Simulation summary

formula	space group	system	functional	result
ordered Mg0.5Zn0.5Se	P3m1, trigonal	-	PBE0@PBE	theoretical band gap 3.20 eV
AlZnIr4B4	C2/m, monoclinic	-	PBEsol	lowest optical phonon at the zone centre (negative if imaginary) 63.38 cm⁻¹
In6Au4Rb	P-6m2, hexagonal	neutral In-site vacancy (V_In) (11-fold site), supercell size: 33 atoms, reference: pure elements	PBEsol	formation energy 1.17 eV
YSc3In2N6	Pmmm	-	MACE-MPA-0 (machine-learned potential)	volume 12.6 Å³/atom